compound, space group, system, functional, result, observed
B₁₂He, No. 166, -, DFT-r2SCAN, shear modulus 219 GPa; Young's modulus 488 GPa, -
Li3GaGe2, Cmcm, -, DFT-r2SCAN, ratio of the second-greatest to the greatest of the three principal plasma energies 0.39; share of sunlight that a flat surface absorbs 39 %; transmittance of daylight through a film 10 nm thick 37 %; plasmonic quality −ε1/ε2 at 633 nm 0.00; reflectance at 633 nm 58 %; contrast of the reflectance between polarisations at 633 nm 60 points, -
CoGeMg, No. 129, -, DFT-r2SCAN, resistivity at 300 K of a square wire 8 nm wide in r2SCAN 31.4 μΩ cm, -
Be₂C₂V, No. 164, -, DFT-r2SCAN, largest atomic moment 0.50 μB; magnetisation 0.00 T; size of the spin polarisation at Fermi level 0.00 %; lead of parallel spins over the best other order -6 meV per magnetic atom, -
F₄O₂TaW, No. 87, -, r2SCAN+U, volume 15.8 Å³/atom, -
Se₅Ti, No. 11, -, r2SCAN+D4, density 4.27 g/cm³; energy above competing phases 29 meV/atom; states at Fermi level 0.00 per eV per atom, -
NiBe2Al4, Cmcm, -, DFT-PBEsol, net magnetic moment 0.00 μB/atom, -
hafnium oxide (HfO₂), No. 31, -, DFT-HSE06, formation energy -3.59 eV/atom, HfO2 (phase not stated): formation enthalpy -1110 kJ/mol
HO₂Ru, No. 14, -, DFT-r2SCAN, formation energy -1.03 eV/atom, -
BiO₆Sb₃, No. 198, -, DFT-HSE06, theoretical band gap 4.19 eV, -
ordered AgIn₀.₅Ga₀.₅Te₂, No. 82, temperature: 300, Boltzmann equation in r2SCAN, "mean lattice thermal conductivity at 300 K by the Boltzmann equation in r2SCAN 1.67 W/(m K); lattice thermal conductivity in its worst direction at 300 K by the Boltzmann equation in r2SCAN 1.67 W/(m K); ratio of the best direction's lattice thermal conductivity to the worst's at 300 K by the Boltzmann equation in r2SCAN 1.01; mean width of the phonons, as a share of their frequency, at 300 K by the Boltzmann equation in r2SCAN 3.98 %; share of the lattice thermal conductivity that is tunnelling between modes at 300 K by the Boltzmann equation in r2SCAN 4.65 %", -
KGeB3, Cmcm, -, DFT-r2SCAN, density 3.42 g/cm³; cohesive energy 4.67 eV/atom, -
Ag₂GeMgTe₄, No. 31, -, DFT-r2SCAN, net magnetic moment 0.00 μB/atom, -
NiGe2, Fm-3m, -, DFT-PBEsol, theoretical band gap 0.00 eV, -
K9Na3HgBe5F24, R3, -, DFT-r2SCAN, theoretical band gap 4.92 eV, -
Ag₃CuSi₂Te₆, No. 1, "temperature: 300, bands: hse06, doping: 19", "Boltzmann transport at a constant relaxation time (r2SCAN's bands fitted to HSE06's, with spin-orbit coupling)", Seebeck coefficient with 10¹⁹ electrons per cm³ at 300 K from the bands alone -100 μV/K; conductivity mass with 10¹⁹ electrons per cm³ at 300 K 0.19 mₑ; complexity factor with 10¹⁹ electrons per cm³ at 300 K 0.8; peak power factor with electrons at 300 K for 10 fs 1.5 μW/(cm K²); peak power factor with electrons at 300 K for 10 fs along the best axis 2.2 μW/(cm K²); ratio of the best axis's peak power factor with electrons at 300 K to the worst axis's at that doping 1.9, -